DFT results

We ran r2SCAN+D3(BJ) on PbH3BrClF [#62] and found that its harmonic mean of the directional hole effective masses is 2.686 mₑ.

When InAlSbAs [#25] (in the unit cell of InGaSbAs) is calculated with GGA-PBEsol, the me* is 0.04 mₑ.

We ran SevenNet-l3i5 (machine-learned potential) on RuCo2Ni2Si10 [#160] and found that its VRH shear modulus G is 28.07 GPa, its Hill-averaged Young's modulus is 79.87 GPa, its elastic stiffness c11 is 203.9 GPa, its elastic stiffness c12 is 145.4 GPa, its elastic stiffness c13 is 156.2 GPa and its elastic stiffness c33 is 229.1 GPa.

When LuTaSe4 [#13] is calculated with r²SCAN, the mean atomic volume is 24.5 Å^3/atom.

We ran HSE03 on La2TbAg [#44] (remark: not the ground state) and found that its magnetization M is 1.62 μB/atom.

When FePdSb [#129] is calculated with r²SCAN, the mean atomic volume is 17.1 Å^3/atom.

When Bi2S2Se [R-3m] is calculated with rVV10, the calculated minimum vertical band gap is 0.595 eV.

We ran HSE06+D3(BJ) on C24H20ClNO2Te2 [#2] and found that its mean atomic volume is 11.1 Å^3/atom.